formula	space group	functional	remark	phonon-induced electrical resistivity parallel to the basal plane at 300 K [uOhm cm]	ρc (phonon-limited, 300 K) [uOhm cm]	total EPC strength λ	electron mean free path at 300 K [nm]
MgLa₂InN (magnesium lanthanum indium nitride)	P4/mmm, tetragonal	r2SCAN	doubtful	67.43	44.41	0.254	9.920